Computed values

| formula | system | method | remark | result |
|---|---|---|---|---|
| Si3Ge (space group P-4m2) in which C replaces 6.25% of the Ge atoms (7.5×10²⁰ cm⁻³) | ordered alloy, periodically repeated neutral dopants, lattice constants fixed at the undoped r2SCAN values, no SOC | LAK on r²SCAN geometries | the same calculation in HSE06 missed its lab check | computed dopant-induced band-gap change ΔE_g between host-derived band edges 0.026 eV |
| amorphous InGaZnO4 | O atom (neighbours Zn at 1.97 Å (which has 4 O), Zn at 2.04 Å (3 O), Zn at 2.07 Å (4 O), In at 2.13 Å (5 O); 2.78 Å from the defect) at an O vacancy (charge 0; the missing O was bonded to 1 Ga and 2 Zn; nearest metals Zn at 1.6 Å, Ga at 1.7 Å, Zn at 1.8 Å, Zn at 2.7 Å and Zn at 3.3 Å) | LAK with a full core hole on r²SCAN geometries | such values missed their lab check; a learned potential made the glass | O K-edge XAS onset shift vs. the same atom in the defect-free structure 0.07 eV; O K-edge absorption centroid shift relative to the same atom without the defect -0.06 eV |